Crystal & Space group & Functional & Hole effective density of states (Nv) at 300 K [cm⁻³] & E(VB) − E(VB−1) in the spin channel of the valence-band maximum [eV] & Separation of the valence-band edges of the two spin channels [eV] \\
\hline
MnTaNbO6 & P21212 & r2SCAN+U & 7.5e+20 & 0.00 & 0.07 \\
AgB2F8 & C2/m, monoclinic & r2SCAN+rVV10 & 1.7e+20 & 0.35 & 0.21 \\
VYSbO6 & Cc, monoclinic & r2SCAN+U & 6.9e+20 & 0.00 & 1.41 \\
PuI2F & R3m, rhombohedral & r2SCAN+rVV10 & 1.4e+20 & 0.19 & 1.00 \\